Calculated properties

At the r2SCAN+rVV10 level, V8Al6PdMgO32 (R3) shows an elastic shear modulus of 43 GPa and an elastic modulus of 104 GPa.
At the r2SCAN+rVV10 level, the Zn2Mg4As2Te3(20-21) surface (P63/mmc) (remark: perhaps lowered by a distortion) shows an E_surf of 0.73 J/m^2.
At the r2SCAN level, the (10-12) surface of BaPtSb (P-6m2) shows an E_surf of 0.76 J/m^2.
At the r2SCAN level, ReB2 (R-3m) shows an incompressibility of 347 GPa. In the lab, ReB2 (P63/mmc) shows a bulk modulus of 334 GPa.
At the RPBE level, La6Nd4Ir23 (C2/m) (slab: large) (remark: +0.55 eV on another face) shows a RPBE adsorption energy difference E_ads(N) − E_ads(O) of -0.22 eV.
According to r2SCAN, the Pt2Rh2Ni(107) surface (I4/mmm) has an E_surf of 2.14 J/m^2.
According to r2SCAN, Co7GeSi17 (P21/m) has a magnetic moment per atom of 0.00 μ_B/atom.
According to r2SCAN, RbPd3GeSi (Ima2) has an incompressibility of 91 GPa.
At the r2SCAN level, Ga7NbSb8 (F-43m) shows a mass density of 5.47 g/cc, an E_compound − E_competing phases of 149 meV/atom and an E_coh of 3.02 eV/atom.
According to RPBE, the (10-11) surface of B6O (R-3m) has an adsorption energy of intact N2 (RPBE) of -0.49 eV.
According to r2SCAN, the (001) surface of YZrGa4 (I-4m2) (remark: on the Y side of (001), with the saddle 0.25 eV below the gas) has a r2SCAN N2(g) dissociative chemisorption barrier of 0.00 eV.
According to HSE06, Cu8Mo3O16(SO4) (Pm) has a magnetic moment per atom of 0.00 μ_B/atom.
At the r2SCAN+D4 level, W7Sb4Se14 (P-3) shows an elastic shear modulus of 18 GPa and an elastic modulus of 45 GPa.
According to r2SCAN+U, Sn9Ti3O16 (C222) has an area-averaged γ of the equilibrium crystal shape (ECS) of 0.38 J/m^2, a relative area of the most exposed facet family in the Wulff construction of 31 %, a flatness of the equilibrium crystal shape of 1.12, an equilibrium crystal shape (ECS) elongation of 2.91, a sphericity (Wulff construction) of 0.80 and a 5 nm particle formation energy of -2.025 eV/atom.
According to r2SCAN, C3Bi2Se2 (C2/m) has a magnetic moment per atom of 0.00 μ_B/atom.
At the r2SCAN level, Na2BN (Imm2) shows a V/N of 18.2 Å³ per atom.
According to HSE06, IrY6O12 (R-3) has a calculated Eg^dir of 2.21 eV.
At the r2SCAN level, Ni9KGe4 (I4/mcm) shows a V/N of 13.1 Å³ per atom.
At the r2SCAN+rVV10 level, Rb2Cl (P-3m1) shows a magnetic moment per atom of 0.00 μ_B/atom.
According to r2SCAN, Pd3Co2 (I4/mmm) has an incompressibility of 183 GPa.
At the r2SCAN+rVV10 level, Be2ZnRb2Te4 (Ibam) shows an incompressibility of 25 GPa.
At the r2SCAN level, the (102) surface of Y2RuIr (P4/mmm) shows a r2SCAN molecular adsorption energy of CH4 of -0.13 eV.
According to HSE06, Ca2HfGeO6 (P21/c) (remark: without LO-TO splitting) has a highest Γ-point phonon frequency of 815 cm-1.
At the r2SCAN level, the Zn5Sr(21-30) surface (P6/mmm) shows an E_surf of 0.98 J/m^2.
At the r2SCAN level, NiCoTc2Th2Si4 (Ibam) shows a V/N of 16.8 Å³ per atom.
At the HSEsol level, monoclinic Ga2S3 shows a magnetic moment per atom of 0.00 μ_B/atom.
According to r2SCAN, Gd7Rh17 (P-43m) has an elastic shear modulus of 63 GPa and an elastic modulus of 166 GPa.
At the r2SCAN+rVV10 level, the (001) surface of Sn2Ge2Te2SeS (Pmc21) shows an E_surf of 0.29 J/m^2.
At the r2SCAN+U level, Cu6Ge5O14(BO3)F (P1) shows an elastic shear modulus of 23 GPa and an elastic modulus of 61 GPa.
At the r2SCAN+rVV10 level, TaKN2 (P4/nmm) shows a V/N of 16.7 Å³ per atom.
At the r2SCAN+rVV10 level, SnAl16In14TcSb32 (P-42m) shows a magnetic moment per atom of 0.08 μ_B/atom.
At the r2SCAN level, SrSi4O9 (C2) shows a V/N of 14.2 Å³ per atom.